Within r²SCAN, tetragonal Ag₂CuGeSe₄ (I4̄) is found to have a formation energy of -0.23 eV per atom. Within r2SCAN+rVV10, tetragonal Sr₂La₄P₃O₂ (I4/mmm) is found to have a La 5d PDOS per atom integrated over occupied states of 1.9, an occupied La 5d band center relative to the Fermi level of -2.98 eV, a La 4f PDOS per atom integrated over occupied states of 0.2, an occupied La 4f band center relative to the Fermi level of -3.00 eV, a P 3p PDOS per atom integrated over occupied states of 4.2 and an occupied P 3p band center relative to the Fermi level of -2.68 eV. Within r²SCAN, tetragonal Sr₃Ag (P4/mmm) is found to have an Ag 4d PDOS per atom integrated over occupied states of 9.9 and an occupied Ag 4d band center relative to the Fermi level of -4.85 eV. monoclinic C₁₈H₁₂N₂NiO₄ (C2/m) was studied in r2SCAN+rVV10, where its H–C nearest-neighbor distance equals 1.08 Å, its C–O nearest-neighbor distance equals 1.26 Å, its N–C nearest-neighbor distance equals 1.34 Å, its minimum C–C interatomic distance equals 1.38 Å and its Ni–O nearest-neighbor distance equals 1.99 Å. tetragonal Sr₂IrAu₃Sn₄ (P4̄m2) was studied in r²SCAN, where its PDOS(EF) of strontium 4d orbitals per eV per atom of Sr equals 0.42, its PDOS(EF) of iridium 5d orbitals per eV per atom of Ir equals 1.00, its PDOS(EF) of gold 5d orbitals per eV per atom of Au equals 0.11, its PDOS(EF) of tin 5s orbitals per eV per atom of Sn equals 0.084 and its PDOS(EF) of tin 5p orbitals per eV per atom of Sn equals 0.46. cubic BaLaMnH₆ (F4̄3m) was studied in r²SCAN, where its Mn 3d PDOS per atom integrated over occupied states equals 6.2, its band center ε_3d − E_VBM of occupied Mn states equals -0.78 eV, its H 1s PDOS per atom integrated over occupied states equals 1.3 and its band center ε_1s − E_VBM of occupied H states equals -4.09 eV. Within r²SCAN, orthorhombic La₃Pt₂Sn₃ (Cmcm) is found to have a Pt–Sn nearest-neighbor distance of 2.72 Å, a La–Pt nearest-neighbor distance of 3.18 Å and a La–Sn nearest-neighbor distance of 3.28 Å. orthorhombic CsYbAlSe₃ (Cmcm) was studied in r2SCAN+rVV10, where its principal EFG component Vzz at the Cs site equals 5.37 ×10²¹ V/m², its asymmetry parameter η of the Cs EFG tensor equals 0.61, its Cs NQCC (absolute value) equals 0.445 MHz, its max. NQR freq. (Cs) equals 0.092 MHz, its principal EFG component Vzz at the Al site equals -2.69 ×10²¹ V/m² and its asymmetry parameter η of the Al EFG tensor equals 0.48. Within r2SCAN+rVV10, orthorhombic FrAuNpTe₃ (Cmcm) is found to have an electron DOS effective mass of 7.6 m₀, an effective density of states in the conduction band at 300 K of 5.2e+20 cm^-3, an energy separation to the next conduction band of the same spin of 0.00 eV, a hole effective mass mp* of 1.2 m₀, a hole DOS mass mdh of 3.1 m₀ and an effective DOS Nv (T = 300 K) of 1.4e+20 cm^-3. Within r²SCAN, KPb(CO3)2 (C2/c) is found to have a C 2p PDOS per atom integrated over occupied states of 1.4, an occupied C 2p band center relative to the Fermi level of -6.57 eV, an O 2p PDOS per atom integrated over occupied states of 4.7 and an occupied O 2p band center relative to the Fermi level of -3.87 eV. Within r2SCAN+rVV10, tetragonal Tl₄Ca₃Cl₁₀ (I4/mmm) is found to have a V/N of 30.2 A^3/atom. Within r²SCAN, tetragonal Sn₄As₃P (P4/mmm) is found to have a Sn 5s PDOS per atom integrated over occupied states of 1.6, an occupied Sn 5s band center relative to the Fermi level of -6.84 eV, a Sn 5p PDOS per atom integrated over occupied states of 2.1, an As 4s PDOS per atom integrated over occupied states of 1.7, an occupied As 4s band center relative to the Fermi level of -10.87 eV and an As 4p PDOS per atom integrated over occupied states of 3.6. Within r²SCAN, the 151Eu Mössbauer spectrum of EuYbSn (P63/mmc) is found to have a europium isomer shift referenced to EuF₃ of -7.9 mm/s, a Eu Mössbauer quadrupole coupling constant e²qQ of 0.59 mm/s, a principal EFG component Vzz at the Eu site of 0.47 ×10²¹ V/m² and an asymmetry parameter η of the Eu EFG tensor of 0.00. Within HSE, monoclinic Y₄GeAs₂S (P2/m) is found to have a theoretical energy gap of 0.00 eV. monoclinic Sr₂CaPbSe₄ (P2/m) was studied in r2SCAN shifted to the HSE06 gap + SOC, where its theoretical blueshift of the absorption onset from the bandgap equals 0.05 eV, its direct optical absorption onset E_onset at 10 μm⁻¹ equals 3.09 eV, its direct-transition absorption coefficient α(589 nm) equals 0.00 per μm and its ideal solar cell efficiency η (thickness L = 0.5 μm, direct absorption) equals 10.4 %. Within r2SCAN+U+rVV10, triclinic C₂₂H₃₄CoN₂O₂₀Zn (P1̄) is found to have a m(Co) of 2.61 μB. Within r2SCAN shifted to the HSE06 gap + SOC, KRhTe2 (P-3m1) is found to have a long-wavelength refractive index of 3.49, an ε_inf of 12.1, an index of refraction n for 589 nm light of 3.92, a double refraction at long wavelengths of 0.837, an optical birefringence at 589 nm of 1.496 and a direct optical absorption onset E_onset at 1 μm⁻¹ of 1.38 eV. cubic AuHf₄S₈ (F4̄3m) was studied in r²SCAN, where its DOS at the Fermi level equals 0.28 per eV per atom. Within r2SCAN shifted to the HSE06 gap, orthorhombic KHfON (Pca2₁) is found to have a long-wavelength refractive index of 1.92, an ε_inf of 3.68, an index of refraction n for 589 nm light of 1.96, a double refraction at long wavelengths of 0.036, an optical birefringence at 589 nm of 0.048 and a νd of 28. tetragonal Rb₃Mn₂Br₇ (I4/mmm) was studied in r2SCAN+U+rVV10, where its Rb 4p PDOS per atom integrated over occupied states equals 6.0, its band center ε_4p − E_VBM of occupied Rb states equals -9.46 eV, its Mn 3d PDOS per atom integrated over occupied states equals 5.2, its band center ε_3d − E_VBM of occupied Mn states equals -2.98 eV, its Br 4p PDOS per atom integrated over occupied states equals 5.7 and its band center ε_4p − E_VBM of occupied Br states equals -1.48 eV. Within r²SCAN, tetragonal Cr₉FeB₆ (I4/m) is found to have an average Cr Bader charge of 0.71 e, an average Fe Bader charge of 0.18 e and an average B Bader charge of -1.09 e. tetragonal Ta₄VMo (P4/mmm) was studied in r²SCAN, where its formation energy equals -0.08 eV per atom. Within r²SCAN, triclinic AgIrO₄ (P1̄) is found to have a V/N of 12.2 A^3/atom. tetragonal Mg₂Pd₃ (P4/mmm) was studied in r²SCAN, where its average Bader volume per Mg atom equals 5.5 Å³ and its average Bader volume per Pd atom equals 22.2 Å³.